Task: estimate the RPBE result for an O₂Ge-back-bonded Ge dangling bond near the GeO2/Ge(001) interface of model 2 (1.1 Å into the amorphous GeO2 from interface 1, total charge 0, reaction: Ge-H → bare Ge + H on a nearby anion) (remark: one path at one site in one model; not checked against measurements).
Answer: forward barrier height 0.78 eV